Computed values

1. GeTe(11-20) [R3m]/PdSe₂(001) [Pbca] heterojunction: r²SCAN+rVV10 with HSE06 band edges (remark: this method missed its lab check) valence band offset E_v(GeTe) − E_v(PdSe₂) 0.33 eV, conduction band offset E_c(GeTe) − E_c(PdSe₂) 0.33 eV
2. GeO₂(10-10) [P3₁21]/BaBr₂(001) [Pnma] heterojunction: r²SCAN+rVV10 with HSE06 band edges valence band offset E_v(GeO₂) − E_v(BaBr₂) -2.18 eV, conduction band offset E_c(GeO₂) − E_c(BaBr₂) -1.94 eV
3. AgInTe₂(001) [I-42d]/InSb(100) [F-43m] heterojunction, lattice match 2: r²SCAN+rVV10 (remark: not checked against measurements) valence band offset E_v(AgInTe₂) − E_v(InSb) -0.04 eV
4. AlInAs₂(001) [P-4m2] [zincblende (100)]/MgGeAs₂(001) [I-42d] heterojunction: r²SCAN+rVV10 with HSE06 band edges (remark: not checked against measurements) valence band offset E_v(AlInAs₂) − E_v(MgGeAs₂) 0.00 eV, conduction band offset E_c(AlInAs₂) − E_c(MgGeAs₂) -0.11 eV